First-principles data

TaN in P-62m, ruthenium impurity atoms dissolved, chemical-potential range limited by precipitation of the pure elements or by vacancies forming spontaneously, without other compounds as competing phases by RPBE on r2SCAN geometries (remark: the same calculation in r2SCAN missed its lab check; may not be converged with the cell's size; this route is in doubt) => equilibrium activation energy of diffusion by Ta vacancies, from its most stable site (Ta-rich) 5.34 eV, equilibrium activation energy of diffusion by Ta vacancies, from its most stable site (N-rich) 3.37 eV
gaseous PdCpH, name: (cyclopentadienyl)hydridopalladium by binary-encounter-Bethe (BEB) theory on G0W0 levels//ωB97X-D3(BJ) (remark: not checked against measurements) => total electron-impact ionization cross section at 50 eV 18.7 Å², total electron-impact ionization cross section at 70 eV 19.6 Å², total electron-impact ionization cross section at 100 eV 19.1 Å², total electron-impact ionization cross section at 200 eV 15.3 Å², total electron-impact ionization cross section at 500 eV 9.07 Å², total electron-impact ionization cross section at 1000 eV 5.53 Å²